First-principles data

Calculations on cubic barium titanate (space group Pm-3m) with GW (G0W0@LDA) yield a calculated E_g^dir of 3.249 eV. Experiment gives BaTiO3 (Pm-3m) a band gap of 3.41 eV (thermal gap from high-temperature equilibrium conductivity (above 600 C), conductivity minimum vs PO2).
With HSEsol, we obtain for InO7ScSi2 (space group C2) ([010] axis strained uniaxially by +3%) a calculated E_g^dir of 4.985 eV.
Calculations on sodium metasilicate (Na2SiO3) (space group Cmc21) (-1.2% equibiaxial strain in (010)) with GLLB-SC yield a calculated E_g^dir of 8.271 eV.
Calculations on BiK2SbTe4 (space group C2/m) with RPBE yield a calculated E_g^dir of 1.393 eV.
With DFT-LDA, we obtain for Sc2InN3 (space group C2/m) a calculated E_g^dir of 1.080 eV.
Calculations on ZrSi5N8 (space group I-4) (+1.5% biaxial strain in the (001) plane) with HSE06@PBE (remark: doubtful: the step to a band edge, which was taken from another method's bands, may not hold here) yield a calculated E_g^dir of 4.731 eV.
With r2SCAN meta-GGA, we obtain for wurtzite zinc oxide a calculated E_g^dir of 1.227 eV. Experiment gives it a band gap of 3.4 eV (298 K).
Calculations on Ge5N8Si (space group Pm) ([010] axis strained uniaxially by -1%) with AM05 yield a calculated E_g^dir of 2.599 eV.